Simulation summary

formula & symmetry & method & interband ε2 (3 eV) & interband ε2 (5 eV) \\
\hline
AlAu8Zn2 & C2/m & r²SCAN & 7.7 & 4.4 \\